Relaxed structures from a DFT study of Fe on In's site at the P core of the 90° Shockley partial in InP (F-43m)

They can include metastable forms and reference structures, such as a clean host or a free molecule. Learned potentials proposed many of the starting structures, and made any amorphous part.

The defect in the dipole's cell (FeIn287P288, charge -1, net moment 4 μB), relaxed in r2SCAN:
576
Lattice="20.4103 -20.5032 0.021 22.9027 20.5032 -0.0398 0 0 16.707" pbc="T T T"
P 11.415 -10.677 0.021
P 21.139 -7.265 0.001
P 28.31 -7.26 0
In 8.95 -6.37 0.015
In 23.549 -6.399 -0.002
In 30.711 -6.413 0.02
P 30.804 -3.851 0.004
P 37.677 -3.924 -0.007
P 8.849 -3.814 0.013
P 23.702 -3.838 -0.006
In 3.957 -2.981 0.005
In 18.933 -2.989 -0.004
In 1.095 0.423 0
In 8.18 0.404 0.033
P 36.862 2.932 -0.018
P 22.074 2.987 -0.011
In 17.376 3.898 -0.006
In 24.493 3.861 -0.013
P 31.886 6.334 0.034
P 17.439 6.442 0.004
P 24.601 6.418 -0.007
In 34.303 7.237 -0.014
In 19.831 7.281 -0.005
In 27.024 7.261 -0.001
P 12.645 9.79 -0.016
P 19.839 9.831 0.002
P 27.053 9.824 -0.007
In 15.038 10.631 0.032
In 22.234 10.692 -0.01
In 29.474 10.679 0.007
P 22.178 13.249 -0.017
P 29.439 13.243 -0.016
In 17.381 14.036 -0.007
In 24.582 14.103 -0.022
P 3.523 -0.443 0.065
In 31.895 3.739 0.069
P 14.999 13.176 0.087
In 14.546 0.591 0.195
In 33.2 -2.998 0.251
P 33.948 -0.52 0.745
In 12.055 0.592 1.462
P 35.981 -0.617 1.736
P 12.753 -3.721 1.927
In 12.672 -6.301 2.028
P 30.053 -0.497 2.004
In 25.401 0.443 1.989
In 40.814 0.439 2.02
P 11.423 3.036 2.011
In 6.75 3.894 2.03
In 13.785 3.941 2.046
In 9.062 7.282 2.027
In 23.213 17.511 2.045
P 22.818 20.056 2.039
P 17.611 -17.511 2.083
In 20.021 -16.655 2.091
P 19.906 -14.099 2.09
P 27.079 -14.061 2.064
In 15.022 -13.274 2.096
In 22.312 -13.245 2.089
P 15.034 -10.691 2.092
P 22.283 -10.687 2.086
P 29.447 -10.679 2.075
In 31.857 -9.893 2.085
In 10.214 -9.77 2.113
In 17.46 -9.828 2.093
In 24.683 -9.823 2.086
P 31.844 -7.356 2.09
P 17.518 -7.26 2.098
P 24.722 -7.267 2.085
P 10.23 -7.181 2.101
In 19.945 -6.407 2.091
In 27.123 -6.42 2.082
P 27.234 -3.864 2.073
P 5.218 -3.819 2.105
P 20.104 -3.846 2.096
In 36.5 -3.119 2.095
In 22.53 -2.969 2.078
In 29.633 -3.035 2.083
In 7.642 -2.917 2.14
In 15.281 -2.931 2.057
P 15.909 -0.443 2.116
P 22.956 -0.429 2.058
In 4.775 0.427 2.129
In 18.283 0.423 2.106
P 4.387 2.975 2.069
P 18.507 2.98 2.082
P 25.712 2.991 2.063
In 35.531 3.705 2.071
In 28.171 3.819 2.068
In 20.901 3.851 2.083
P 35.504 6.31 2.066
P 21.005 6.408 2.085
P 28.245 6.388 2.081
P 13.838 6.474 2.08
In 30.685 7.222 2.125
In 16.243 7.264 2.093
In 23.407 7.277 2.084
P 16.241 9.808 2.114
P 23.435 9.837 2.081
P 30.707 9.81 2.094
In 18.632 10.664 2.091
In 25.847 10.695 2.081
P 18.578 13.215 2.09
P 25.809 13.257 2.07
In 20.962 14.088 2.073
In 28.225 14.124 2.076
P 20.826 16.643 2.051
In 34.218 -6.508 2.211
P 33.027 2.877 2.245
P 7.231 -0.379 2.251
P 34.147 -3.97 2.379
In 32.394 0.376 2.579
P 12.32 -0.42 3.855
In 28.846 0.428 4.036
In 37.061 0.418 3.97
In 11.644 -2.886 4.087
P 26.457 -0.439 4.131
P 39.552 -0.437 4.054
In 1.117 0.429 4.144
P 14.922 2.971 4.119
P 36.84 2.966 4.146
P 7.871 3.103 4.14
In 39.276 3.83 4.126
In 10.262 3.936 4.109
P 10.254 6.479 4.117
P 24.43 16.647 4.138
In 19.626 17.528 4.128
P 21.22 -17.522 4.177
In 23.62 -16.664 4.181
P 16.271 -14.11 4.178
P 23.502 -14.109 4.177
In 18.69 -13.252 4.177
In 25.897 -13.253 4.171
P 11.419 -10.684 4.194
P 18.675 -10.691 4.176
P 25.852 -10.701 4.173
In 28.249 -9.871 4.168
In 13.832 -9.772 4.171
In 21.088 -9.834 4.175
P 21.142 -7.275 4.174
P 28.249 -7.33 4.173
P 13.861 -7.186 4.15
In 30.661 -6.588 4.185
In 16.312 -6.368 4.182
In 23.547 -6.403 4.17
In 9.029 -6.24 4.192
P 30.643 -4.067 4.163
P 37.691 -3.901 4.195
P 16.434 -3.803 4.189
P 23.693 -3.847 4.166
P 9.064 -3.633 4.198
In 3.931 -2.992 4.182
In 18.903 -2.967 4.178
In 26.101 -2.985 4.159
P 3.525 -0.449 4.171
P 19.369 -0.436 4.234
In 14.717 0.397 4.193
In 21.801 0.434 4.177
P 29.358 2.949 4.185
P 22.09 2.986 4.165
In 17.311 3.829 4.162
In 24.51 3.853 4.155
P 31.88 6.342 4.243
P 17.406 6.389 4.179
P 24.618 6.417 4.165
In 19.802 7.248 4.172
In 34.309 7.228 4.16
In 12.65 7.29 4.167
In 27.039 7.276 4.166
P 12.637 9.829 4.172
P 19.825 9.804 4.175
P 27.08 9.847 4.164
In 15.044 10.625 4.207
In 22.22 10.676 4.169
In 29.504 10.725 4.172
P 22.169 13.234 4.16
P 29.508 13.309 4.157
In 17.386 14.049 4.183
In 24.571 14.092 4.155
In 31.856 3.756 4.328
P 15.015 13.165 4.254
In 8.354 0.584 4.38
In 32.931 -3.116 4.478
P 32.265 -0.63 5.106
In 10.841 0.586 5.649
P 30.192 -0.63 5.946
P 36.125 -0.499 6.136
In 40.807 0.429 6.143
In 29.594 -3.122 6.238
In 25.374 0.457 6.25
P 11.429 3.035 6.173
In 20.892 3.837 6.249
In 13.819 3.857 6.221
In 28.137 3.851 6.249
P 13.832 6.414 6.237
In 9.063 7.275 6.219
P 25.799 13.24 6.242
In 20.965 14.094 6.246
In 28.214 14.101 6.239
P 20.825 16.652 6.221
In 23.213 17.521 6.225
P 22.84 20.071 6.192
P 17.593 -17.52 6.26
In 20.01 -16.666 6.265
P 19.898 -14.107 6.269
P 27.078 -14.068 6.273
In 22.306 -13.254 6.267
In 15.067 -13.229 6.268
P 15.051 -10.66 6.256
P 22.276 -10.694 6.266
P 29.447 -10.682 6.259
In 31.851 -9.875 6.288
In 10.218 -9.772 6.281
In 17.477 -9.818 6.263
In 24.675 -9.83 6.258
P 17.531 -7.257 6.256
P 24.708 -7.276 6.262
P 31.842 -7.336 6.299
P 10.23 -7.183 6.278
In 19.955 -6.406 6.261
In 27.112 -6.448 6.264
In 12.671 -6.302 6.263
P 27.198 -3.894 6.261
P 5.196 -3.848 6.261
P 20.111 -3.85 6.255
P 12.742 -3.717 6.269
In 22.536 -2.977 6.257
In 36.501 -3.046 6.272
In 7.608 -2.923 6.263
In 15.25 -2.915 6.3
P 6.982 -0.436 6.313
P 22.964 -0.439 6.263
In 4.612 0.42 6.295
In 18.126 0.429 6.308
P 4.375 2.979 6.256
P 18.485 2.975 6.255
P 25.694 3.003 6.256
In 35.634 3.835 6.279
In 6.75 3.884 6.256
P 21 6.399 6.258
P 28.235 6.412 6.264
P 35.553 6.399 6.255
In 16.226 7.249 6.268
In 23.404 7.264 6.251
In 30.669 7.258 6.308
P 16.235 9.799 6.293
P 23.432 9.825 6.254
P 30.702 9.834 6.27
In 18.63 10.649 6.263
In 25.844 10.68 6.252
P 18.586 13.199 6.262
In 34.234 -6.523 6.366
P 15.663 -0.378 6.416
P 33.215 2.933 6.437
P 34.184 -3.982 6.482
In 33.841 0.453 6.824
P 10.569 -0.438 8.027
In 29.16 0.431 8.205
In 37.352 0.4 8.177
In 25.89 -13.203 8.346
P 25.871 -10.654 8.349
In 28.275 -9.819 8.345
P 13.894 -7.233 8.327
In 16.335 -6.398 8.35
P 37.687 -3.931 8.349
P 16.488 -3.844 8.345
P 23.703 -3.837 8.349
In 26.113 -2.959 8.345
In 11.268 -2.906 8.259
P 19.371 -0.454 8.345
P 39.74 -0.456 8.279
P 26.663 -0.432 8.264
In 21.777 0.438 8.331
P 36.872 2.934 8.35
P 7.928 2.98 8.321
P 22.075 2.988 8.343
P 29.398 2.975 8.316
P 15 3.104 8.333
In 39.284 3.847 8.326
In 10.289 3.891 8.274
In 17.376 3.9 8.347
In 24.494 3.862 8.343
P 10.251 6.439 8.3
P 24.6 6.418 8.347
In 12.652 7.249 8.325
In 19.831 7.281 8.348
P 12.644 9.791 8.339
P 27.053 9.825 8.347
In 22.234 10.693 8.343
P 22.178 13.25 8.336
P 29.438 13.244 8.338
In 17.386 14.026 8.348
In 24.582 14.103 8.331
P 24.448 16.66 8.313
In 19.63 17.492 8.32
P 21.209 -17.524 8.357
In 23.607 -16.662 8.361
P 16.276 -14.095 8.362
P 23.506 -14.102 8.356
In 18.695 -13.242 8.36
P 11.416 -10.673 8.376
P 18.673 -10.679 8.357
In 13.841 -9.804 8.352
In 21.088 -9.825 8.355
P 21.139 -7.264 8.355
P 28.304 -7.265 8.354
In 8.95 -6.37 8.369
In 23.55 -6.399 8.353
In 30.704 -6.426 8.377
P 30.784 -3.863 8.365
P 8.848 -3.814 8.367
In 3.957 -2.981 8.358
In 18.935 -2.988 8.35
P 3.522 -0.443 8.419
In 1.094 0.423 8.357
In 8.178 0.403 8.385
P 17.439 6.444 8.355
P 31.885 6.353 8.395
In 34.308 7.243 8.351
In 27.023 7.262 8.355
P 19.838 9.832 8.355
In 15.038 10.63 8.384
In 29.474 10.679 8.362
P 15 13.177 8.442
In 14.545 0.59 8.547
In 31.878 3.769 8.483
In 33.188 -3.08 8.646
P 33.927 -0.612 9.265
In 12.053 0.592 9.813
P 36 -0.627 10.103
P 12.753 -3.721 10.281
In 25.408 0.443 10.349
P 17.613 -17.511 10.447
In 20.023 -16.654 10.449
P 19.907 -14.098 10.446
P 27.079 -14.061 10.418
In 22.313 -13.245 10.444
P 15.034 -10.691 10.447
P 22.284 -10.686 10.441
P 29.447 -10.68 10.43
In 31.857 -9.894 10.442
In 17.461 -9.828 10.448
In 24.684 -9.821 10.441
P 31.844 -7.357 10.448
P 24.724 -7.266 10.439
In 19.946 -6.406 10.446
In 27.125 -6.418 10.439
In 12.672 -6.301 10.383
P 27.238 -3.861 10.431
P 20.105 -3.845 10.45
In 22.532 -2.968 10.434
In 15.282 -2.93 10.411
P 30.088 -0.496 10.373
P 22.961 -0.428 10.413
In 40.823 0.442 10.403
P 4.387 2.975 10.422
P 11.423 3.035 10.364
P 18.507 2.981 10.435
P 25.716 2.992 10.417
In 35.539 3.703 10.447
In 28.176 3.818 10.436
In 6.75 3.894 10.384
In 13.785 3.939 10.398
In 20.9 3.852 10.436
P 35.506 6.308 10.427
P 21.004 6.409 10.438
P 28.245 6.389 10.436
P 13.838 6.473 10.433
In 9.062 7.281 10.382
In 16.243 7.262 10.445
In 23.406 7.278 10.438
P 23.434 9.838 10.435
P 30.706 9.814 10.45
In 18.632 10.662 10.445
In 25.846 10.696 10.435
P 18.579 13.213 10.447
P 25.808 13.258 10.424
In 20.964 14.086 10.428
In 28.225 14.124 10.429
P 20.83 16.641 10.411
In 23.215 17.51 10.402
P 22.825 20.056 10.401
In 15.023 -13.274 10.453
In 10.215 -9.769 10.47
P 17.519 -7.26 10.452
P 10.23 -7.18 10.455
P 5.218 -3.818 10.458
In 36.508 -3.14 10.454
In 29.637 -3.03 10.456
In 7.642 -2.917 10.493
P 15.909 -0.443 10.469
In 4.775 0.427 10.483
In 18.283 0.423 10.46
In 30.682 7.228 10.492
P 16.242 9.807 10.467
In 34.223 -6.527 10.579
P 7.231 -0.378 10.604
P 33.036 2.874 10.621
P 34.159 -3.992 10.773
In 32.395 0.393 11.085
P 12.319 -0.42 12.207
In 11.643 -2.886 12.44
P 39.534 -0.442 12.417
In 28.867 0.424 12.407
In 37.025 0.392 12.41
P 21.222 -17.521 12.534
In 23.622 -16.663 12.536
P 16.267 -14.115 12.535
P 23.504 -14.108 12.532
In 18.686 -13.255 12.533
In 25.899 -13.25 12.525
P 11.419 -10.687 12.548
P 18.674 -10.693 12.53
P 25.855 -10.697 12.527
In 28.253 -9.865 12.522
In 13.831 -9.774 12.527
In 21.087 -9.835 12.529
P 21.142 -7.275 12.528
P 28.258 -7.322 12.528
P 13.86 -7.187 12.504
In 30.67 -6.569 12.543
In 16.311 -6.369 12.536
In 23.548 -6.403 12.525
In 9.029 -6.239 12.547
P 30.67 -4.046 12.525
P 16.434 -3.804 12.542
P 23.696 -3.846 12.52
In 3.932 -2.992 12.537
In 18.903 -2.967 12.531
In 26.104 -2.983 12.517
P 3.53 -0.449 12.527
P 26.471 -0.439 12.487
In 1.123 0.429 12.504
In 14.717 0.398 12.545
In 21.801 0.434 12.53
P 29.373 2.948 12.542
P 36.835 2.949 12.517
P 14.922 2.971 12.472
P 22.089 2.986 12.518
P 7.871 3.103 12.494
In 17.31 3.829 12.515
In 39.264 3.823 12.489
In 10.263 3.936 12.462
In 24.509 3.853 12.509
P 17.406 6.388 12.533
P 24.617 6.417 12.518
P 10.253 6.478 12.472
In 19.802 7.248 12.526
In 34.307 7.224 12.525
In 12.65 7.288 12.521
In 27.039 7.276 12.521
P 12.638 9.826 12.527
P 19.824 9.804 12.53
P 27.079 9.847 12.518
In 22.22 10.676 12.524
In 29.503 10.727 12.529
P 22.169 13.233 12.516
P 29.507 13.311 12.511
In 17.387 14.051 12.542
In 24.571 14.092 12.51
P 24.431 16.647 12.494
In 19.626 17.528 12.487
P 37.694 -3.901 12.56
P 9.063 -3.632 12.551
P 19.368 -0.436 12.587
P 31.881 6.335 12.599
In 15.047 10.616 12.563
P 15.022 13.152 12.617
In 8.356 0.584 12.733
In 31.886 3.748 12.737
In 32.947 -3.057 12.862
P 32.364 -0.566 13.59
In 10.842 0.584 14.004
P 30.233 -0.614 14.312
P 35.935 -0.504 14.501
In 40.799 0.424 14.5
P 11.428 3.034 14.527
P 22.837 20.07 14.546
P 17.593 -17.523 14.615
In 20.007 -16.666 14.619
P 19.898 -14.107 14.623
P 27.078 -14.068 14.627
In 22.306 -13.254 14.621
In 15.047 -13.248 14.621
P 15.045 -10.673 14.609
P 22.277 -10.693 14.62
P 29.447 -10.681 14.613
In 31.851 -9.874 14.64
In 10.217 -9.773 14.635
In 17.47 -9.825 14.616
In 24.676 -9.828 14.612
P 17.528 -7.263 14.609
P 24.713 -7.273 14.616
P 10.23 -7.183 14.631
In 19.953 -6.408 14.614
In 27.117 -6.441 14.618
In 12.67 -6.303 14.616
P 20.109 -3.852 14.608
P 27.209 -3.887 14.614
P 5.197 -3.848 14.616
P 12.742 -3.718 14.622
In 29.605 -3.101 14.594
In 22.534 -2.978 14.61
In 36.5 -3.002 14.626
In 7.608 -2.923 14.617
P 22.963 -0.44 14.615
In 25.374 0.456 14.601
P 4.377 2.98 14.61
P 18.484 2.975 14.608
P 25.693 3.002 14.607
In 20.891 3.837 14.602
In 28.138 3.846 14.6
In 35.555 3.773 14.632
In 6.751 3.885 14.609
In 13.819 3.856 14.575
P 13.832 6.412 14.591
P 20.999 6.399 14.611
P 28.236 6.41 14.616
P 35.538 6.36 14.608
In 16.227 7.246 14.623
In 9.063 7.276 14.573
In 23.404 7.264 14.605
P 23.432 9.825 14.608
P 30.701 9.833 14.624
In 18.63 10.65 14.618
In 25.844 10.68 14.605
P 18.586 13.199 14.619
P 25.799 13.24 14.596
In 20.964 14.095 14.601
In 28.214 14.101 14.593
P 20.825 16.652 14.578
In 23.212 17.521 14.58
P 31.843 -7.337 14.652
In 34.233 -6.52 14.719
In 15.249 -2.915 14.653
P 6.986 -0.435 14.667
In 4.616 0.421 14.65
In 18.125 0.429 14.661
In 30.672 7.255 14.662
P 16.237 9.794 14.65
P 34.198 -3.99 14.836
P 15.662 -0.378 14.769
P 33.19 2.761 14.783
Fe 33.848 0.443 15.206
P 10.571 -0.438 16.382
In 29.16 0.43 16.528
In 37.282 0.389 16.482
In 11.268 -2.906 16.612
P 39.697 -0.453 16.616
P 26.657 -0.431 16.615
In 10.29 3.892 16.627
P 21.211 -17.524 16.709
In 23.608 -16.661 16.714
P 16.272 -14.098 16.713
P 23.507 -14.101 16.709
In 18.69 -13.244 16.712
In 25.891 -13.202 16.699
P 18.672 -10.681 16.71
P 25.873 -10.652 16.702
In 13.839 -9.808 16.703
In 21.087 -9.827 16.708
In 28.278 -9.814 16.698
P 13.893 -7.235 16.68
In 16.334 -6.4 16.702
P 16.487 -3.845 16.698
In 26.111 -2.956 16.693
P 19.369 -0.454 16.697
In 21.775 0.438 16.682
P 7.929 2.98 16.675
P 29.396 2.973 16.666
P 15 3.104 16.687
In 39.268 3.842 16.672
P 10.251 6.439 16.653
In 12.653 7.249 16.678
P 24.448 16.659 16.667
In 19.619 17.5 16.67
